First-principles data

- β-Si$_{3}$N$_{4}$, C-O pair (C$_{\mathrm{Si}}$–O$_{\mathrm{N}}$), charge 0, spin 1/2, on the N site with 3 Si at a mean 1.73 Å, about Cs symmetry, nucleus: N with 1 C at 1.44 Å and 2 Si at 1.77 Å, 1.44 Å from the atom with the most spin: r²SCAN on HSE06 geometries (remark: in a test radical the isotropic part was over 25% off the all-electron value) isotropic ¹⁴N hyperfine coupling a -0.89 MHz, axial ¹⁴N hyperfine coupling b (A∥ = a + 2b) 3.90 MHz